First-principles data

bare W(110), ordered monolayer of the phosphonic acid C18H39O3P (R-PO(OH)2 → RPO3* + H2, R = octadecyl), 3.54 molecules per nm², 1 per cell / rev-vdW-DF2 (remark: this kind of calculation missed its lab check; such tilts were far too large) / tilt of the tails from the surface normal 52 degrees
clean Co(0001), ordered monolayer of the phosphonic acid C12H27O3P (R-PO(OH)2 → RPO3H* + ½ H2, R = dodecyl), grafting density 3.17 molecules/nm², 1 per simulation cell / rev-vdW-DF2 (remark: this kind of calculation missed its lab check; such tilts were far too large) / tilt of the tails from the surface normal 57 degrees
clean Cu(111), ordered monolayer of the alcohol C12H26O (R-OH → RO* + ½ H2, R = dodecyl), grafting density 4.55 molecules/nm², 1 per simulation cell / rev-vdW-DF2 (remark: this kind of calculation missed its lab check; such tilts were far too large) / tilt of the tails from the surface normal 38 degrees
clean (0001) facet of α-phase Al2O3, ordered monolayer of the phosphonic acid C11H23O3P (R-PO(OH)2 → RPO3H* + H*, R = undec-10-enyl, H* on a surface anion), grafting density 2.56 molecules/nm², 1 per simulation cell / rev-vdW-DF2 (remark: this kind of calculation missed its lab check; such tilts were far too large; protons moved, so the layer isn't quite the equation's product; includes a rearrangement of the surface) / tilt of the tails from the surface normal 64 degrees
unmodified HfO2(-111) in the monoclinic phase, ordered monolayer of the thiol C7H8S (R-SH → RS* + H*, R = benzyl, H* on a surface anion), grafting density 2.29 molecules/nm², 1 per simulation cell / rev-vdW-DF2 (remark: this kind of calculation missed its lab check; such tilts were far too large) / tilt of the tails from the surface normal 71 degrees
bare (111)-oriented Cu2O surface, ordered monolayer of the phosphonic acid C12H24F3O3P (R-PO(OH)2 → RPO3H* + H*, R = 12,12,12-trifluorododecyl, H* on a surface anion), grafting density 3.23 molecules/nm², 1 per simulation cell / rev-vdW-DF2 (remark: this kind of calculation missed its lab check; such tilts were far too large; a non-stoichiometric surface may be more stable; includes a rearrangement of the surface) / tilt of the tails from the surface normal 51 degrees
clean anatase TiO2(101) surface, ordered monolayer of the alcohol C12H26O (R-OH → RO* + H*, R = dodecyl, H* on a surface anion), grafting density 2.58 molecules/nm², 1 per simulation cell / rev-vdW-DF2 (remark: this kind of calculation missed its lab check; such tilts were far too large; protons moved, so the layer isn't quite the equation's product) / tilt of the tails from the surface normal 64 degrees
clean Mo(110), ordered monolayer of the thiol C6H5F9S (R-SH → RS* + ½ H2, R = 1H,1H,2H,2H-perfluorohexyl), grafting density 3.58 molecules/nm², 1 per simulation cell / rev-vdW-DF2 (remark: this kind of calculation missed its lab check; such tilts were far too large) / tilt of the tails from the surface normal 33 degrees